DFT results

monoclinic hafnium oxide [P2₁/c], W_{Hf}–Si_{Hf} pair, charge -1, spin 1/2, about C1 symmetry, nucleus: Hf with 7 O at 2.05 to 2.26 Å, 3.37 Å from the atom with the most spin / HSE06 (remark: hardly checked against measurements for such a metal; may be spin-contaminated; the isotropic part lacks core polarization) / smallest-magnitude principal value of the ¹⁷⁷Hf hyperfine tensor 25.1 MHz / principal component of A(¹⁷⁷Hf) with the second-largest magnitude 26.6 MHz / largest-magnitude principal value of the ¹⁷⁷Hf hyperfine tensor 27.9 MHz